SnSi5C6 (space group Pm, monoclinic) by DFT (PBE) -> computed lowest direct bandgap 1.199 eV